Simulation summary

C14H4S12 in P-1, +1.2% biaxial strain in the (010) plane
functional: DFT (LDA)
hole mass (harmonic mean over directions): 1.476 m_e

rosiaite-type PbSb₂O₆
functional: DFT-r2SCAN
hole mass (harmonic mean over directions): 0.670 m_e

C₆H₁₈Cr₂N₁₂ in R3̄, rhombohedral
functional: r²SCAN+rVV10
remark: doubtful
hole mass (harmonic mean over directions): 6.425 m_e

AlGaP₂Te₄Se₄ in P1, triclinic, -0.5% uniaxial strain along [100]
functional: HISS
remark: doubtful
hole mass (harmonic mean over directions): 0.478 m_e

anticotunnite Li₂O, -3% biaxial strain in the (100) plane
functional: DFT-PBEsol
remark: doubtful
hole mass (harmonic mean over directions): 1.437 m_e

BaCaAl₄Se₄Te₄ in C222, orthorhombic
functional: DFT-r2SCAN
hole mass (harmonic mean over directions): 0.635 m_e

TiSn3S8 in P3m1
functional: rev-vdW-DF2
hole mass (harmonic mean over directions): 1.303 m_e

H₂InCl₅ in P1, triclinic
functional: GAM
remark: doubtful
hole mass (harmonic mean over directions): 2.791 m_e